| Crystal | Symmetry | Theory | Volume per atom [Å3/atom] |
|---|---|---|---|
| Y4BiAs2Te | P2/m | r2SCAN+rVV10 | 27.1 |
| LiCo(CO3)(PO4) | P21 | r2SCAN+U | 11.3 |
| Ti4Pd5 | P63/mcm | r2SCAN meta-GGA | 15.5 |
| FeSi3 | P21/m | r2SCAN meta-GGA | 13.6 |